transition-state theory on r2SCAN+rVV10 gives the reaction [C6H6N]* + Ru(EtCp)2 → EtCp* + [C6H6N]Ru(EtCp)* (Ru(EtCp)2 = bis(ethylcyclopentadienyl)ruthenium) at a full inhibitor layer of aniline (bound by aniline → C6H6N* + ½ H2; 4.5 per nm²), less one molecule per cell, on clean TiN (100) facet (1.78 nm² cell, gas at 10 Pa) (remark: not checked against measurements; a lower path may exist; from a constrained structure, not a true saddle; its electronic state is in doubt; the final products' energy is unknown; with estimated vibrations) a log10(r_net / s⁻¹) per site at 150 °C, competing reactions neglected of -50.0, a log10(r_net / s⁻¹) per site at 250 °C, competing reactions neglected of -40.6 and a log10(r_net / s⁻¹) per site at 350 °C, competing reactions neglected of -34.2.